1. H in Cmce: PBE0 calculated band-gap energy 11.5 eV [experiment: H2 (solid, P63/mmc): band gap = 15.0 eV (solid molecular hydrogen)]
2. YPbPI2 in P-6m2: DFT-LDA directional harmonic mean hole mass ⟨1/mh*⟩⁻¹ 0.738 m0